Compound & Space group & System & Theory & Result \\
\hline
Rh$_6$Pt & C2/m, no. 12 & +0.8% uniaxial strain along [010] & PBEsol & V/N 13.8 Å³/atom \\
Pt$_5$Zn$_3$ & Cmmm, no. 65 & +2% uniaxial strain along [001] & TM & DOS near E$_F$ (about ±0.2 eV) 0.520 states/eV per atom \\
Ga$_3$In$_4$As$_4$Sb$_3$ & R3m, no. 160 & - & MACE-MPA-0 (machine-learned potential) & incompressibility 48 GPa \\
PbRhF6 & R-3 & - & PBEsol & magnetic moment per atom 0.12 μ_B/atom \\
MnCo$_3$Ni$_2$ & Amm2, no. 38 & - & HSE06 & magnetic moment per atom 1.80 μ_B/atom \\
In$_2$Ga$_5$P$_7$ & R3m, no. 160 & +4.5% uniaxial strain along [0001] & GAM & theoretical bandgap energy 1.00 eV \\
C$_7$H$_6$N$_2$ & P2$_1$, no. 4 & at 2 GPa & rVV10 & average electron effective mass 2.67 mₑ \\
NiCo$_3$Ge$_3$Si & R3, no. 146 & -1.6% biaxial strain in the (10-10) plane & HSE12s & DOS near E$_F$ (about ±0.2 eV) 0.257 states/eV per atom; total energy per atom referenced to zero strain 6.670 meV/atom; average in-plane normal stress (+ tensile, − compressive) -6.011 GPa \\